{"formula": "an As dangling bond (backed by two Ga and one As) near the interface of Al2O3 on As-terminated GaAs(001)", "case": "1.6 Å into the GaAs from interface 2, the lower As-terminated (001) face of GaAs against Al2O3, total charge 0, reaction: As-H → H in one of that atom's back bonds", "xc": "DFT-HSE06", "remark": "one path at one site in one model; the bonds that change differ from those named; not checked against measurements", "energy of the transition state relative to the neutral passivated site alone [eV]": 0.89, "energy of the final state relative to the neutral passivated site alone [eV]": -0.33}